Compound & Space group & Theory & Result \\
\hline
tetragonal Cs2F5ORbV & I4mm & r2SCAN+U & saturation magnetic polarisation Js 0.060 T \\
orthorhombic Co2Rb2RhS4 & Fmmm & r²SCAN & saturation magnetic polarisation Js 0.17 T \\
monoclinic AuCoPd3 & Cm & r²SCAN & saturation magnetic polarisation Js 0.43 T; spin polarization P at the Fermi energy -52 % \\
monoclinic AgSn2Sr8 & C2/m & r²SCAN & saturation magnetic polarisation Js 0.039 T; spin polarization P at the Fermi energy 51 % \\
rhombohedral Ce3Rb4ScSe8 & R-3m & r2SCAN+rVV10 & saturation magnetic polarisation Js 0.069 T \\
Ag2MnF6 & C2/m & r2SCAN+U & saturation magnetic polarisation Js 0.29 T \\
Mn3VS8 & P63mc & r²SCAN & saturation magnetic polarisation Js 0.54 T; spin polarization P at the Fermi energy 100 % \\
Ba2Ca3Si4 & C2/m & r²SCAN & saturation magnetic polarisation Js 0.025 T; spin polarization P at the Fermi energy 15 % \\
trigonal Fe5Si & P-3m1 & r²SCAN & saturation magnetic polarisation Js 2.12 T; spin polarization P at the Fermi energy -48 % \\
Ca3MnBr2Cl6 & C2/m & r2SCAN+U+rVV10 & saturation magnetic polarisation Js 0.18 T \\
Rb2PaU2Se6 & C2/m & r2SCAN+rVV10 & saturation magnetic polarisation Js 0.22 T \\
cubic Cd2Fe2O7 & Fd-3m & r2SCAN+U & saturation magnetic polarisation Js 0.59 T \\
triclinic C18H18N4NiO6 & P-1 & r2SCAN+rVV10 & saturation magnetic polarisation Js 0.054 T \\
cubic Ac2CoMnO6 & Fm-3m & r2SCAN+U & saturation magnetic polarisation Js 0.57 T \\
tetragonal As5UY4 & I4/m & r²SCAN & saturation magnetic polarisation Js 0.12 T; spin polarization P at the Fermi energy 54 % \\
monoclinic Ni2RuY8 & C2/m & r²SCAN & saturation magnetic polarisation Js 0.022 T; spin polarization P at the Fermi energy -7 % \\
triclinic Co8LiO16 & P1 & r2SCAN+U & saturation magnetic polarisation Js 0.045 T \\
NaTiI4 & P2/m & r2SCAN+U+rVV10 & saturation magnetic polarisation Js 0.054 T \\
tetragonal Ir5NiRu4 & P4/mmm & r²SCAN & saturation magnetic polarisation Js 0.045 T; spin polarization P at the Fermi energy -11 % \\
rhombohedral AgBaMg2 & R3m & r²SCAN & saturation magnetic polarisation Js 0.026 T; spin polarization P at the Fermi energy -12 % \\
tetragonal Co4Cu & I4/m & r²SCAN & saturation magnetic polarisation Js 1.58 T; spin polarization P at the Fermi energy -68 % \\
triclinic C10H14CoN4O8 & P-1 & r2SCAN+rVV10 & saturation magnetic polarisation Js 0.11 T \\
trigonal CrO6SrTc & P312 & r²SCAN & saturation magnetic polarisation Js 0.29 T; spin polarization P at the Fermi energy 100 % \\
trigonal Cl6LaPuRb & P-31c & r2SCAN+rVV10 & saturation magnetic polarisation Js 0.22 T \\
rhombohedral Ni8RhSc3 & R3m & r²SCAN & saturation magnetic polarisation Js 0.19 T; spin polarization P at the Fermi energy -46 % \\
cubic Co2NV4 & Fd-3m & r²SCAN & saturation magnetic polarisation Js 0.50 T; spin polarization P at the Fermi energy -48 % \\
trigonal Cl6NiRbSc & P312 & r2SCAN+U+rVV10 & saturation magnetic polarisation Js 0.092 T \\
cubic Cr4CuMnSe8 & F-43m & r²SCAN & saturation magnetic polarisation Js 0.64 T; spin polarization P at the Fermi energy 100 % \\
monoclinic B2Cu3H3O15P3 & Cc & r²SCAN & saturation magnetic polarisation Js 0.047 T \\
trigonal Cl2FeMnY2 & P3m1 & r2SCAN+rVV10 & saturation magnetic polarisation Js 0.037 T; spin polarization P at the Fermi energy 19 % \\
tetragonal Bi2La3Y & P-4m2 & r2SCAN+rVV10 & saturation magnetic polarisation Js 0.017 T; spin polarization P at the Fermi energy -13 % \\
trigonal Np2O6Y & P-3m1 & r²SCAN & saturation magnetic polarisation Js 0.50 T; spin polarization P at the Fermi energy 100 % \\